Computed values

Ni₄O₈SiSn [F4̄3m] (8 GPa) was studied in DFT-r2SCAN (remark: without LO-TO splitting), where its ω_max(Γ) equals 805 cm^-1.

Within DFT-r2SCAN, Mo₂NbSi₆ [C222] ((001) plane strained biaxially by -1%) is found to have an average DOS within approximately ±0.2 eV of the Fermi level of 0.271 states/eV per atom, a total energy per atom referenced to zero strain of 3.890 meV per atom and a mean in-plane normal stress in the tension-positive convention of -4.645 GPa.